DFT (r2SCAN) gives CaFe2Si2N (I4/mmm) a DOS within ~0.2 eV of E_F of 0.285 states/eV per atom, a spin polarisation of the electronic states near the Fermi level of -16.32 % and a maximum atom-resolved spin moment of 1.955 Bohr magnetons.

DFT (r2SCAN) predicts that hafnium niobium carbide (Hf3NbC4) (P4/mmm) (in the unit cell of Hf3ZrC4) has a DOS within ~0.2 eV of E_F of 0.205 states/eV per atom.

vdW-DF-C09 gives SrMgYWO6 (Cm) (on the lattice of CaMgYWO6) a DOS within ~0.2 eV of E_F of 0.524 states/eV per atom.

hybrid DFT (HSE06) gives intermetallic YPd2Al3 (P6/mmm) (ε_biax = -1.5% in the (10-10) plane) a DOS within ~0.2 eV of E_F of 0.362 states/eV per atom, a ΔE vs. the undeformed cell of 5.966 meV atom⁻¹ and an average in-plane stress (σ_xx + σ_yy)/2 (tensile > 0) of -3.884 GPa.